First-principles data

- NaU2Cl6 [P-3]: r2SCAN+U calculated electronic band gap 0.00 eV
- Zr2Mn2TlAl [Cmcm, orthorhombic]: GGA-PBE calculated electronic band gap 0.00 eV